Computed values

Compound; Space group; System; Functional; Result
tetragonal MoK2OF5; I4mm; -; PBEsol; ΔHf -2.6 eV atom⁻¹
rhombohedral AlSc2LaN4; R3m; at the lattice parameters of YSc2AlN4; rev-vdW-DF2; electronic density of states near the Fermi level (within about 0.2 eV) 0.070 states/eV per atom
YGa2Si2; C2/m; -; PBEsol; "ρ 5.113 g/cm³; mean nearest-neighbour distance 2.521 Å; lattice parameter along the a axis 5.636 Å; lattice parameter b 5.708 Å; angle between the a and c axes of the conventional cell 106.2 degrees; average distance from the Ga site to its 8 nearest neighbors 2.765 Å"
orthorhombic Mo3ZrC2N2; Pmmm; -; PBEsol; cell volume per atom 10 Å3/atom